We ran PET-OMat-S (machine-learned potential) on NiCoMo₂Si₂ [R-3m, No. 166] (ε_[11-20] = -0.75%, uniaxial) and found that its average volume per atom is 14.7 Å³/atom.